Calculated properties

r2SCAN run on V₂AgNaO₄F₄ (space group P2/c) finished: lattice constant a = 10.23 Å, lattice constant b = 5.847 Å, lattice constant c = 4.945 Å